Computed values

| compound | symmetry | case | theory | remark | result |
|---|---|---|---|---|---|
| Ca3Ga3Si (calcium gallium silicide) | P-1, #2 | - | r²SCAN | - | lattice constant a 4.253 Å; lattice constant b 5.960 Å; lattice constant c 14.10 Å |
| Ba-Ca-Mg compound BaCa2Mg9 | R-3m, #166 | - | GGA-PBEsol | - | elastic constant C33 59.96 GPa; elastic constant C44 20.07 GPa; Poisson's ratio (Hill average) 0.247 |
| Nb4WSi3 (niobium tungsten silicide) | I4/mcm, #140 | (101) facet, 11.2 Å thin film | SCAN+rVV10 | - | density of states within about 0.2 eV of the Fermi level 0.493 states/eV per atom |
| AgBS2 | C2/c | (001) surface, 4.6 Å film | r²SCAN | - | surface energy 0.30 J/m2 |
| Ag2HgGeS3Te | Cm, #8 | - | HSE | - | volume 25.3 Å³/atom |
| MgP2H10O10 | P-1 | Ge substituting for P, 1 in 4 | rVV10 | - | substitution energy 3.52 eV |
| Co-Cu-Al compound CoCu2Al4 | C2/m, #12 | (100) facet, 12.5 Å thin film | DFT-LDA | doubtful: it includes the strain energy of another functional's geometry | surface energy 1.32 J/m2 |
| Hf2ZrNbS8 (hafnium zirconium niobium sulfide) | P3m1, #156 | N_S defect (site 1 of 8), 1/24 substitution | HSE06+D3(BJ) | - | density of states within about 0.4 eV of the Fermi level 0.223 states/eV per atom |
| IrInO4 (iridium indium oxide) | P2_1/c, #14 | (001) facet, 5.2 Å thin film | GGA-PBEsol | - | electron affinity 5.69 eV |
| Rh-Co-Zn-Sn compound RhCoZnSn | F-43m, #216 | Mn_Co defect, x_Mn = 12.5% | r²SCAN | - | density of states within about 0.4 eV of the Fermi level 0.420 states/eV per atom; spin polarisation near the Fermi level 0.94 %; largest spin moment on one atom 3.541 μB |
| Ca-Pt-In compound Ca3Pt8In | Cm, #8 | Na_Ca defect (next to 4 Ca and 12 Pt), 1/9 substitution | HSE | - | substitution energy 1.45 eV |
| Ba7Al4Ge9 (barium aluminum germanide) | Fmm2, #42 | V_Ge⁰ defect (site 3 of 5), calculated in a cell of 40 atoms | GGA-PBEsol | - | density of states within about 0.4 eV of the Fermi level 0.384 states/eV per atom |